## Ag$_2$In$_2$TeSe$_3$ (C2)
HSE06 results
theoretical direct gap E$_g$^dir: 0.94 eV
volumetric mass density: 5.67 g/cm3
energy above the convex hull of competing phases: 8 meV atom⁻¹

## Ag2HgSiSe3S (Cm), (001) surface
r2SCAN results
surface energy per unit area: 0.25 J m-2

## Ba3Tm4O9 (R32)
r2SCAN results
remark: 4f moments left out
net magnetic moment μ: 0.00 Bohr magnetons per atom

## CuNi$_3$O$_6$ (R3)
r2SCAN results
net magnetic moment μ: 0.10 Bohr magnetons per atom

## BeHgSi$_2$As$_4$ (I$\bar{4}$)
Boltzmann equation in r²SCAN results
highest-to-lowest directional ratio of lattice thermal conductivity κ$_l$ at 300 K obtained by solving the BTE with r2SCAN force constants: 1.27
worst-direction phonon thermal conductivity k$_{ph}$ at 300 K (Boltzmann transport, r2SCAN): 7.68 W/mK
mode-averaged phonon linewidth normalized by frequency at 300 K with the r2SCAN meta-GGA: 0.8 %
direction-averaged lattice contribution to the thermal conductivity at 300 K from Boltzmann transport theory at the r2SCAN level: 9.04 W/mK

## Sr$_3$Au$_4$Ge$_4$ (Immm)
the Boltzmann equation for a metal (r²SCAN, scaled by Ziman's formula, with PBEsol's spin-orbit correction) results
phonon contribution to the resistivity at 77 K from Ziman's formula with the r2SCAN functional and any spin-orbit coupling (SOC) correction: 13.79 micro-ohm cm

## K3GaF6 (Fm-3m)
r²SCAN+rVV10 results
B$_0$: 47 GPa

## Hg$_3$ZnSe$_4$(1 0 1) (I$\bar{4}$2m)
r²SCAN+rVV10 results
surface energy per unit area: 0.41 J m-2